formula, space group, case, method, result
ZrTiTa2Mo6, Amm2, -1.5% biaxial strain in the (001) plane, EAM (force field), atomic volume 16.4 Å³/atom
Al2CO, R-3m, "+3% biaxial strain in the (11-20) plane, other dimensions held", r2SCAN, strain energy 25.43 meV atom⁻¹; avg. in-plane stress (+ = tension) 12.68 GPa
WRu4Al3, P4/mmm, -, HISS, DOS near EF (about ±0.2 eV) 0.204 states/eV per atom
MgPtCuGa, F-43m, -, SG4, DOS near EF (about ±0.2 eV) 0.300 states/eV per atom; ⟨vF⟩ 10.62 10⁵ m/s